Simulation summary

| compound | case | theory | remark | result |
|---|---|---|---|---|
| single tungsten atom substituted into the molybdenum lattice 2.1 Å beneath the (110) face | - | rev-vdW-DF2 | this method missed its lab check on pure metals | substitution energy of W for Mo relative to bulk W and bulk Mo 0.01 eV; segregation energy relative to the equivalent site 4.4 Å below the surface (negative if this site is favored) 0.01 eV |
| Si-terminated tetragonal MoSi2(112) with one Mo atom 3.1 Å below the surface replaced by Pt | - | rev-vdW-DF2 | this method missed its lab check on pure metals | substitution energy of Pt for Mo relative to bulk Pt and bulk Mo 0.91 eV; segregation energy relative to the equivalent site 5.0 Å below the surface (negative if this site is favored) -0.38 eV |
| Zn substituting for one Ta atom at a depth of 4.2 Å in Si-terminated TaSi2(10-12) | - | r2SCAN+rVV10 on rescaled rev-vdW-DF2 geometries | the same calculation in rev-vdW-DF2 missed its lab check on pure metals | substitution energy of Zn for Ta relative to bulk Zn and bulk Ta 3.96 eV |
| Al in place of one Ni atom 4.2 Å below the Al/Ni-terminated NiAl(110) surface | - | rev-vdW-DF2 | this method missed its lab check on pure metals | Al-on-Ni substitutional formation energy E_form with chemical potentials from the elemental solids (Ni ferromagnetic) 1.73 eV |
| ferromagnetic Ni(100) with one Ni atom at a depth of 1.7 Å replaced by Ti | - | rev-vdW-DF2 | this method missed its lab check on pure metals | Ti-on-Ni substitutional formation energy E_form with chemical potentials from the elemental solids (Ni ferromagnetic) -1.73 eV; segregation energy relative to the equivalent site 5.2 Å below the surface (negative if this site is favored) -0.15 eV |
| Cl in place of one Rh atom 0.7 Å below the stepped Rh(211) surface | Cl relaxes off the site | rev-vdW-DF2 | this method missed its lab check on pure metals; metastable, as the impurity lies lower away from the site | E_sub (Cl from HCl(g) − ½H2(g), Rh to Rh(s)) -0.01 eV; segregation energy relative to the equivalent site 4.5 Å below the surface (negative if this site is favored) -3.45 eV |
| one Ge dopant at a first-layer Cu lattice site of the Cu(110) slab | - | RPBE on rescaled rev-vdW-DF2 geometries | the same calculation in rev-vdW-DF2 missed its lab check on pure metals | substitution energy of Ge for Cu relative to bulk Ge and bulk Cu -0.60 eV; segregation energy relative to the equivalent site 3.7 Å below the surface (negative if this site is favored) -0.66 eV |
| Mg substituting for one Nb atom at a depth of 3.3 Å in Si-terminated NbSi2(10-12) | - | RPBE on rescaled rev-vdW-DF2 geometries | the same calculation in rev-vdW-DF2 missed its lab check on pure metals | substitution energy of Mg for Nb relative to bulk Mg and bulk Nb 2.56 eV; segregation energy relative to the equivalent site 4.1 Å below the surface (negative if this site is favored) -0.32 eV |
| Si-terminated tetragonal WSi2(112) with one W atom 3.1 Å below the surface replaced by Ga | - | rev-vdW-DF2 | this method missed its lab check on pure metals | substitutional incorporation energy (Ga source: gaseous GaH3 minus 3/2 H2, W sink: crystalline W) 1.21 eV; segregation energy relative to the equivalent site 5.1 Å below the surface (negative if this site is favored) -0.45 eV |
| substitutional H at the Ir site 2.3 Å below the Al/Ir-terminated IrAl(110) surface | H sits at the side of the vacancy, whose formation is included | r2SCAN+rVV10 on rescaled rev-vdW-DF2 geometries | the same calculation in rev-vdW-DF2 missed its lab check on pure metals | substitution energy (H taken from gaseous ½ H2, Ir returned to solid Ir) 1.71 eV; segregation energy relative to the equivalent site 4.4 Å below the surface (negative if this site is favored) -0.35 eV |
| C in place of one N atom 0.8 Å below the N-terminated ε-TaN(10-11) surface | - | RPBE on rescaled rev-vdW-DF2 geometries | the same calculation in rev-vdW-DF2 missed its lab check on pure metals | substitution energy (C taken from gaseous CH4 minus 2 H2, N returned to gaseous NH3 minus 3/2 H2) 2.02 eV |
| Br in place of one Si atom 3.0 Å below the Si-terminated NiSi2(111) surface | - | rev-vdW-DF2 | this method missed its lab check on pure metals | E_sub (Br from HBr(g) − ½H2(g), Si to Si(s)) 3.00 eV; segregation energy relative to the equivalent site 4.6 Å below the surface (negative if this site is favored) -0.09 eV |
| substitutional As at the Ti site 4.7 Å below the Si-terminated C54-TiSi2(111) surface | unit cell with a < b < c | rev-vdW-DF2 | this method missed its lab check on pure metals; the clean surface is partly reconstructed | substitutional incorporation energy (As source: gaseous AsH3 minus 3/2 H2, Ti sink: crystalline Ti) 3.41 eV |
| Nb-for-Ta substitution in amorphous Ta4N5 | averaged over sites | r2SCAN | not checked against measurements; a learned potential made the glass | substitutional formation energy referenced to bulk Nb and bulk Ta -0.04 eV |
| single W_Al defect in the first atomic layer of CoAl(110) (Al/Co termination) | - | rev-vdW-DF2 | this method missed its lab check on pure metals | substitution energy of W for Al relative to bulk W and bulk Al 1.58 eV; segregation energy relative to the equivalent site 4.1 Å below the surface (negative if this site is favored) 0.07 eV |
| single chlorine atom substituted into the iridium lattice 3.8 Å beneath the (100) face | - | rev-vdW-DF2 | this method missed its lab check on pure metals; the real surface reconstructs, unlike this one | E_sub (Cl from HCl(g) − ½H2(g), Ir to Ir(s)) 4.86 eV |
| N substituting for one Ti atom at a depth of 4.0 Å in Al-terminated Al3Ti(110) | off-site relaxation of N | RPBE on rescaled rev-vdW-DF2 geometries | the same calculation in rev-vdW-DF2 missed its lab check on pure metals | substitutional incorporation energy (N source: gaseous NH3 minus 3/2 H2, Ti sink: crystalline Ti) 2.61 eV |
| P in place of one Ta atom 1.3 Å below the Al-terminated Al3Ta(110) surface | P relaxes off the site | rev-vdW-DF2 | this method missed its lab check on pure metals | substitutional incorporation energy (P source: gaseous PH3 minus 3/2 H2, Ta sink: crystalline Ta) 1.40 eV; segregation energy relative to the equivalent site 4.0 Å below the surface (negative if this site is favored) -0.20 eV |
| Cu in place of one Si atom 3.5 Å below the Ni-terminated δ-Ni2Si(100) surface | axes b < a < c | r2SCAN+rVV10 on rescaled rev-vdW-DF2 geometries | the same calculation in rev-vdW-DF2 missed its lab check on pure metals; the clean slab may be magnetic | substitution energy of Cu for Si relative to bulk Cu and bulk Si 1.81 eV |
| Zn in place of one W atom 4.6 Å below the W(100) surface | - | RPBE on rescaled rev-vdW-DF2 geometries | the same calculation in rev-vdW-DF2 missed its lab check on pure metals | substitution energy of Zn for W relative to bulk Zn and bulk W 1.45 eV |
| RuSi(110) (CsCl prototype, Ru/Si termination) with Sb on one Si site 2.1 Å deep | - | RPBE on rescaled rev-vdW-DF2 geometries | the same calculation in rev-vdW-DF2 missed its lab check on pure metals | substitutional incorporation energy (Sb source: gaseous SbH3 minus 3/2 H2, Si sink: crystalline Si) 1.47 eV; segregation energy relative to the equivalent site 4.2 Å below the surface (negative if this site is favored) -0.06 eV |
| substitutional Sn at the Si site 4.9 Å below the Ni/Si-terminated NiSi(111) surface | indexed with b < a < c | RPBE on rescaled rev-vdW-DF2 geometries | the same calculation in rev-vdW-DF2 missed its lab check on pure metals | energy change on replacing one silicon atom with tin (source: solid α-tin, sink: solid silicon) 1.28 eV |
| Zn in place of one Al atom in the top plane of the Al-terminated θ-CuAl2(001) surface | - | BEEF-vdW on rescaled rev-vdW-DF2 geometries | the same calculation in rev-vdW-DF2 missed its lab check on pure metals | substitution energy of Zn for Al relative to bulk Zn and bulk Al -0.06 eV; segregation energy relative to the equivalent site 4.7 Å below the surface (negative if this site is favored) -0.30 eV |
| substitutional Ru at the Ti site 5.1 Å below the Si/Ti-terminated Ti5Si3(0001) surface | - | r2SCAN+rVV10 on rescaled rev-vdW-DF2 geometries | the same calculation in rev-vdW-DF2 missed its lab check on pure metals; the slab may have a lower magnetic state | substitution energy of Ru for Ti relative to bulk Ru and bulk Ti 0.75 eV |